Formula; Case; Method; Remark; Result
low-density amorphous InGaZnO4 (5.24 g/cm³); "Zn atom (bonded to 4 O and 1 H; to 4 O without the defect; 1.76 Å from the defect) at an O vacancy holding two H (charge 0; as two H on metals; the missing O was bonded to 2 In and 2 Zn; nearest metals In at 1.9 Å, In at 2.2 Å, Zn at 2.3 Å, Zn at 2.3 Å and Ga at 3.4 Å)"; LAK on r²SCAN geometries; "such values missed their lab check; a learned potential made the glass"; quadrupole coupling C_Q of ⁶⁷Zn 29.0 MHz
α-cristobalite SiO2(101) with a single-silanol density of 4.9 nm⁻²; band of the Si-O stretch of O bonded to Hf and Si (one mode per cell) at the reacting site after the step O-H* + Hf(OMe)4 → O-Hf(OMe)3* + MeOH, cell covering 1.6 square nanometres; rev-vdW-DF2; the product may have lower forms; mean length of the stretching bonds 1.615 Å